ZrSi2O6 [C222] was studied in PBEsol, where its V/N equals 17.2 Å³ per atom.

Within LDA, ordered In0.5Ga0.5Se0.25Te0.75 [Fmm2] is found to have a V/N of 27.2 Å³ per atom.